Simulation summary

Q: What does transition-state theory on r2SCAN+rVV10 give for a single Rh adatom at a close-packed step of Al(100) (remark: this method missed its lab check on barriers; the adatom is metastable, as it's lower once it enters or rearranges the surface)?
A: The rate constant k(25 °C) per path for descent of the step by hopping is 2.8e+08 s⁻¹, the rate constant k(100 °C) per path for descent of the step by hopping is 1.7e+09 s⁻¹, the rate constant k(250 °C) per path for descent of the step by hopping is 1.3e+10 s⁻¹ and the rate constant k(400 °C) per path for descent of the step by hopping is 4.1e+10 s⁻¹.